Simulation summary

a-In–Ga–Zn–O with cation ratio In:Ga:Zn = 3:1:1, O atom (bonded to 3 In and 1 Zn; 3.40 Å from the defect) at an O vacancy with one H 4.0 Å away (charge -1; as H on metal; the missing O was bonded to 2 In and 2 Zn; the metals nearest to the vacant site are Ga at 1.6 Å, In at 1.6 Å, Zn at 2.1 Å, Ga at 3.2 Å and Zn at 3.4 Å) | r²SCAN (remark: such values missed their lab check; a learned potential made the glass; it may ionize in a larger cell; metals trap two of the electrons, and in HSE06 such forms are almost never as stable as charge +1) | ¹⁷O quadrupolar coupling constant C_Q -1.76 MHz | quadrupolar asymmetry parameter η<sub>Q</sub> 0.70
amorphous In-Ga-Zn oxide (In:Ga:Zn = 2:1:2), O atom (bonded to 2 In and 1 Ga; 3.08 Å from the defect) at an O vacancy holding two H (charge 0; as two H on metals; the missing O was bonded to 1 In, 1 Ga and 1 Zn; nearest metals Ga at 1.7 Å, Zn at 2.1 Å, In at 2.2 Å, Zn at 3.4 Å and Ga at 3.5 Å) | LAK on r2SCAN geometries (remark: such values missed their lab check; a learned potential made the glass) | ¹⁷O quadrupolar coupling constant C_Q 4.04 MHz
amorphous InGaZnO4 of low density (5.53 g/cm³), O atom (bonded to 1 In, 2 Ga and 1 Zn; 3.95 Å from the defect) at interstitial H (charge +1; as a hydroxyl; nearest metals Zn at 2.4 Å, Ga at 2.7 Å, Zn at 2.8 Å, Ga at 2.8 Å and Zn at 2.9 Å) | HSE06 on r2SCAN geometries (remark: such values missed their lab check; a learned potential made the glass; the sign means little, as η is near 1) | ¹⁷O quadrupolar coupling constant C_Q -1.85 MHz
amorphous In-Ga-Zn oxide (In:Ga:Zn = 1:2:1), O atom (bonded to 3 In and 1 Zn; 2.81 Å from the defect) at an O vacancy holding two H (charge 0; as two H on metals; the missing O was bonded to 2 Ga and 1 Zn; nearest metals Zn at 1.7 Å, Ga at 1.9 Å, Ga at 2.1 Å, Ga at 3.1 Å and Zn at 3.3 Å) | r²SCAN (remark: such values missed their lab check; a learned potential made the glass) | ¹⁷O quadrupolar coupling constant C_Q 2.42 MHz | quadrupolar asymmetry parameter η<sub>Q</sub> 0.72
amorphous In-Ga-Zn oxide (In:Ga:Zn = 1:3:6), O atom (bonded to 1 Ga and 2 Zn; 3.02 Å from the defect) at an O vacancy holding one H (charge -1; as H on metal; the missing O was bonded to 1 Ga and 3 Zn; nearest metals Zn at 1.5 Å, Ga at 1.7 Å, Zn at 2.0 Å, Zn at 2.3 Å and Ga at 3.4 Å) | HSE06 on r2SCAN geometries (remark: such values missed their lab check; a learned potential made the glass; metals trap two of the electrons, and in HSE06 such forms are almost never as stable as charge +1) | ¹⁷O quadrupolar coupling constant C_Q 4.67 MHz
a-In–Ga–Zn–O with cation ratio In:Ga:Zn = 5:1:6, O atom (bonded to 4 In; 2.94 Å from the defect) at an O vacancy (charge +2; the missing O was bonded to 2 In and 2 Zn; nearest metals Zn at 2.1 Å, In at 2.2 Å, In at 2.6 Å, Zn at 2.8 Å and Zn at 3.1 Å) | r²SCAN (remark: such values missed their lab check; a learned potential made the glass) | ¹⁷O quadrupolar coupling constant C_Q 4.59 MHz | quadrupolar asymmetry parameter η<sub>Q</sub> 0.78
amorphous In-Ga oxide (In:Ga = 2:1), O atom (bonded to 2 In and 1 Ga; 3.89 Å from the defect) at interstitial H (charge -1; as H on metal; nearest metals Ga at 1.7 Å, In at 2.2 Å, In at 2.8 Å, Ga at 2.9 Å and Ga at 3.1 Å) | HSE06 on r2SCAN geometries (remark: such values missed their lab check; a learned potential made the glass; the structure isn't a minimum in HSE06; usually not the lowest form at this charge) | ¹⁷O quadrupolar coupling constant C_Q 5.96 MHz
amorphous In-Ga oxide (In:Ga = 1:5), O atom (bonded to 1 In and 2 Ga; 2.63 Å from the defect) at interstitial H (charge +1; as a hydroxyl; nearest metals Ga at 2.3 Å, Ga at 2.5 Å, Ga at 2.7 Å, In at 2.9 Å and In at 3.1 Å) | LAK on r2SCAN geometries (remark: such values missed their lab check; a learned potential made the glass; the sign means little, as η is near 1) | ¹⁷O quadrupolar coupling constant C_Q 3.89 MHz
a-InZnO (In:Zn = 1:2), O atom (bonded to 2 In and 2 Zn; 3.34 Å from the defect) at an O vacancy (charge +2; the missing O was bonded to 2 In and 2 Zn; nearest metals Zn at 1.7 Å, In at 2.2 Å, In at 2.3 Å, Zn at 2.9 Å and Zn at 3.2 Å) | HSE06 on r2SCAN geometries (remark: such values missed their lab check; a learned potential made the glass) | ¹⁷O quadrupolar coupling constant C_Q -1.75 MHz
non-crystalline Ga<sub>2</sub>O<sub>3</sub>, O atom (bonded to 3 Ga at 1.89 to 1.92 Å) (the lower in coupling of 2 such), sample 8, generated by quenching, no defect introduced | HSE06 on r2SCAN geometries (remark: such values missed their lab check; a learned potential made the glass) | ¹⁷O quadrupolar coupling constant C_Q 5.69 MHz
a-GaZnO (Ga:Zn = 2:1), O atom (bonded to 2 Ga; 2.53 Å from the defect) at an O vacancy (charge 0; the missing O was bonded to 2 Ga and 1 Zn; nearest metals Ga at 1.2 Å, Ga at 1.5 Å, Zn at 2.7 Å, Ga at 3.5 Å and Zn at 3.6 Å) | LAK on r2SCAN geometries (remark: such values missed their lab check; a learned potential made the glass; includes a lasting rearrangement of the glass; the sign means little, as η is near 1) | ¹⁷O quadrupolar coupling constant C_Q -4.58 MHz
amorphous In-Ga-Zn oxide (In:Ga:Zn = 2:1:3), O atom (neighbours Zn at 1.94 Å (which has 4 O), Zn at 1.97 Å (4 O), In at 2.08 Å (5 O), Zn at 2.47 Å (5 O); 3.86 Å from the defect) at an O vacancy (charge +2; the missing O was bonded to 1 In and 3 Zn; nearest metals Zn at 1.9 Å, Zn at 2.1 Å, In at 2.5 Å, Zn at 2.6 Å and Zn at 3.1 Å) | LAK on r2SCAN geometries (remark: such values missed their lab check; a learned potential made the glass) | ¹⁷O quadrupolar coupling constant C_Q 4.14 MHz | quadrupolar asymmetry parameter η<sub>Q</sub> 0.70
a-GaZnO (Ga:Zn = 1:1), O atom (bonded to 2 Ga and 1 Zn; 3.30 Å from the defect) at interstitial H (charge +1; as a hydroxyl; nearest metals Zn at 2.3 Å, Ga at 2.3 Å, Zn at 2.4 Å, Ga at 2.6 Å and Ga at 2.6 Å) | LAK on r2SCAN geometries (remark: such values missed their lab check; a learned potential made the glass) | ¹⁷O quadrupolar coupling constant C_Q 3.58 MHz
a-InZnO (In:Zn = 1:3), O atom (bonded to 2 In and 2 Zn at 1.92 to 2.28 Å), sample 6, generated by quenching, no defect introduced | HSE06 on r2SCAN geometries (remark: such values missed their lab check; a learned potential made the glass) | ¹⁷O quadrupolar coupling constant C_Q -2.59 MHz
amorphous In-Ga-Zn oxide (In:Ga:Zn = 3:2:1), O atom (bonded to 3 In; to 4 In without the defect; 3.53 Å from the defect) at interstitial H (charge -1; as a hydroxyl; nearest metals In at 2.6 Å, Ga at 2.6 Å, In at 2.6 Å, In at 2.6 Å and Ga at 2.9 Å) | HSE06 on r2SCAN geometries (remark: such values missed their lab check; a learned potential made the glass; it may ionize in a larger cell; metals trap two of the electrons, and in HSE06 such forms are almost never as stable as charge +1) | ¹⁷O quadrupolar coupling constant C_Q 2.37 MHz
a-InZnO (In:Zn = 5:1), O atom (bonded to 4 In at 2.17 to 2.24 Å), sample 3, generated by quenching, no defect introduced | HSE06 on r2SCAN geometries (remark: such values missed their lab check; a learned potential made the glass) | ¹⁷O quadrupolar coupling constant C_Q 1.66 MHz
amorphous In-Ga oxide (In:Ga = 3:1), O atom (bonded to 4 In at 2.08 to 2.25 Å), defect-free, quenched sample 5 | HSE06 on r2SCAN geometries (remark: such values missed their lab check; a learned potential made the glass; the sign means little, as η is near 1) | ¹⁷O quadrupolar coupling constant C_Q 2.34 MHz
a-GaZnO (Ga:Zn = 5:1), O atom (bonded to 2 Ga and 1 Zn; 2.98 Å from the defect) at an O vacancy holding one H (charge +1; as H on metal; the missing O was bonded to 3 Ga; nearest metals Ga at 1.8 Å, Ga at 2.3 Å, Ga at 3.1 Å, Zn at 3.1 Å and Ga at 3.5 Å) | HSE06 on r2SCAN geometries (remark: such values missed their lab check; a learned potential made the glass) | ¹⁷O quadrupolar coupling constant C_Q 6.09 MHz
a-In–Ga–Zn–O with cation ratio In:Ga:Zn = 1:4:1, O atom (bonded to 1 In and 2 Ga; 3.94 Å from the defect) at interstitial H (charge +1; as a hydroxyl; nearest metals Zn at 2.4 Å, Ga at 2.5 Å, Ga at 2.5 Å, In at 2.7 Å and In at 2.8 Å) | r²SCAN (remark: such values missed their lab check; a learned potential made the glass) | ¹⁷O quadrupolar coupling constant C_Q 6.25 MHz | quadrupolar asymmetry parameter η<sub>Q</sub> 0.08
amorphous Ga-Zn oxide (Ga:Zn = 1:2), O atom (bonded to 1 Ga and 3 Zn; 3.14 Å from the defect) at an O vacancy holding one H (charge +1; as H on metal; the missing O was bonded to 1 Ga and 3 Zn; nearest metals Ga at 1.9 Å, Zn at 2.0 Å, Zn at 2.5 Å, Zn at 2.6 Å and Zn at 3.5 Å) | r²SCAN (remark: such values missed their lab check; a learned potential made the glass) | ¹⁷O quadrupolar coupling constant C_Q -3.40 MHz | quadrupolar asymmetry parameter η<sub>Q</sub> 0.45
a-InZnO (In:Zn = 2:1), O atom (bonded to 4 In; 3.87 Å from the defect) at an O vacancy (charge 0; the missing O was bonded to 3 In; nearest metals In at 1.7 Å, In at 2.3 Å, In at 2.5 Å, In at 3.0 Å and In at 3.2 Å) | r²SCAN (remark: such values missed their lab check; a learned potential made the glass; the structure isn't a minimum in HSE06) | ¹⁷O quadrupolar coupling constant C_Q 2.85 MHz | quadrupolar asymmetry parameter η<sub>Q</sub> 0.24
amorphous In-Ga-Zn oxide (In:Ga:Zn = 2:3:1), O atom (bonded to 2 In and 1 Ga; 3.34 Å from the defect) at interstitial H (charge -1; as H on metal; nearest metals Zn at 1.6 Å, Zn at 1.8 Å, In at 2.6 Å, Ga at 3.1 Å and Ga at 3.4 Å) | LAK on r2SCAN geometries (remark: such values missed their lab check; a learned potential made the glass; usually not the lowest form at this charge; includes a lasting rearrangement of the glass) | ¹⁷O quadrupolar coupling constant C_Q 5.48 MHz
a-In–Ga–Zn–O with cation ratio In:Ga:Zn = 4:1:1, O atom (bonded to 1 In and 2 Ga; to 2 In and 2 Ga without the defect; 1.73 Å from the defect) at interstitial H (charge +1; as a hydroxyl; nearest metals In at 2.4 Å, In at 2.6 Å, In at 2.7 Å, Ga at 2.8 Å and Ga at 2.8 Å) | LAK on r2SCAN geometries (remark: such values missed their lab check; a learned potential made the glass; includes a lasting rearrangement of the glass) | ¹⁷O quadrupolar coupling constant C_Q 3.97 MHz
a-InZnO (In:Zn = 1:1), O atom (bonded to 3 In and 1 Zn; 2.14 Å from the defect) at an O vacancy with one H 3.4 Å away (charge -1; as H on metal; the missing O was bonded to 3 In and 1 Zn; the metals nearest to the vacant site are Zn at 1.6 Å, In at 1.9 Å, In at 1.9 Å, In at 2.8 Å and In at 3.4 Å) | LAK on r2SCAN geometries (remark: such values missed their lab check; a learned potential made the glass; it may ionize in a larger cell; metals trap two of the electrons, and in HSE06 such forms are almost never as stable as charge +1) | ¹⁷O quadrupolar coupling constant C_Q 3.25 MHz